Computed values

rhombohedral Ba3NiO4 (space group R-3c), Cu_Ni center, 1 out of 4 by HSE06 (remark: doubtful) => computed maximum bandgap in the neighbourhood of the Fermi energy 2.074 eV
Y5In3 (space group C2/c) by r2SCAN (remark: doubtful: the average over energy may be far from the value at the Fermi level itself, and can even change the other way) => density of states within about 0.4 eV of the Fermi energy 0.797 states/eV per atom
monoclinic CaCrF5 (space group C2/m), Ni_Cr center (site 1 of 2), 1 out of 4 by HSE06 => computed highest occupied to lowest unoccupied eigenvalue gap 0.529 eV, net spin magnetisation per cell 0.000 μB, maximum local spin moment 2.847 μB
orthorhombic Sn2PbTeO4Br2 (space group Amm2) by B3PW91 (remark: doubtful: it includes the strain energy of another functional's geometry) => enthalpy of mixing ΔH_mix from the Amm2 end members Pb3TeO4Br2 and Sn3TeO4Br2 7.026 meV per atom
orthorhombic MoP2 (space group Cmc21), In_Mo center, 25% In doping by LDA => density of states within about 0.4 eV of the Fermi energy 0.283 states/eV per atom
Hf4Zr3N8 (space group C2/m), W substituting for Zr (site 2 of 2), 1 in 6 by PBEsol => density of states within about 0.4 eV of the Fermi energy 0.239 states/eV per atom
MgSc2In (space group Pmmm) by PBEsol => lowest optical phonon frequency at Γ (imaginary shown as negative) 118.8 cm^-1
monoclinic GaAlNSb (space group Cc) by PBEsol => lowest optical phonon frequency at Γ (imaginary shown as negative) 84.98 cm^-1
tetragonal SrMg2N2 (space group P4mm), Cu_Mg center, 25% Cu doping by PBEsol => net spin magnetisation per cell 1 μB, maximum local spin moment 0.306 μB
tetragonal Mg4La3Sc (space group P4/mmm), neutral V_La center (next to 6 La and 8 Mg), 32-atom supercell by AM05 => density of states within about 0.4 eV of the Fermi energy 1.141 states/eV per atom
tetragonal MgMnSi(100) surface (space group P4/nmm), 3.8 Å thick film by HSEsol (remark: doubtful: the result may owe much to the strain of another method's geometry) => magnetic moment per atom 1.26 μ_B/atom
CaF2 (space group Fm-3m), (311) surface, 16.3 Å film by HSE06 => IP 8.81 eV [observed: CaF2 (Fm-3m): ionisation energy 11.96 eV (printed as work function, counted from valence band top)]
rhombohedral Pt3Ag(11-20) surface (space group R-3m), 5.5 Å thick film by r2SCAN => density of states within about 0.2 eV of the Fermi energy 1.321 states/eV per atom
monoclinic La3IrPt2 (space group C2/m) by PBEsol => incompressibility 97 GPa
cubic PbSe2 (space group Pa-3), Cl_Se center, 1 out of 16 by r2SCAN => computed maximum bandgap in the neighbourhood of the Fermi energy 0.713 eV, computed highest occupied to lowest unoccupied eigenvalue gap 0.000 eV
In2HfO5, film, in (001) orientation,, ~11 Å thick, indexed on the ordered crystal's axes, outermost In replaced by Ga by N12-SX => computed band gap E_g 3.94 eV
C15 YbFe2 by PBEsol => spin polarisation near the Fermi level -32.32 %, maximum local spin moment 1.546 μB
BaVN3 (space group Cmcm), (100) surface, 6.4 Å film by r2SCAN => computed band gap E_g 0.00 eV
cubic NbV2 (space group Fd-3m), neutral Nb_V center, 24-atom supercell by HSE06 => density of states within about 0.4 eV of the Fermi energy 0.902 states/eV per atom
WMo3N2 (space group P-4m2), neutral Mo vacancy (site 3 of 3), 24-atom cell by rev-vdW-DF2 => density of states within about 0.4 eV of the Fermi energy 0.562 states/eV per atom
tetragonal NbRhPtCu(100) surface (space group I-4m2), 5.9 Å thick film by r2SCAN+D3(BJ)+SOC (remark: doubtful: it includes the strain energy of another functional's geometry) => surface energy σ 3.17 J/m²
trigonal NbW4CN4 (space group P3m1), As_N center (site 2 of 4), 1 out of 16 by optPBE-vdW (remark: doubtful: it includes the strain energy of another functional's geometry) => ΔE_sub 2.98 eV
Ag2HgSiSe3Te (space group Cm), (010) surface, 12.5 Å film by vdW-DF2 => IP 5.73 eV
cubic BaSrHfNbO6 (space group F-43m), N_O center, 1 out of 24 by r2SCAN => ΔE_sub 2.55 eV